First-principles data

Within DFT-r2SCAN, Pd3Cu2Ge (space group Cmmm) (-2% [010] uniaxial strain) is found to have an average DOS within approximately ±0.2 eV of the Fermi level of 0.248 states/eV per atom, an elastic strain energy of 1.886 meV/atom and an applied uniaxial stress (σ > 0 for tension) of -2.212 GPa.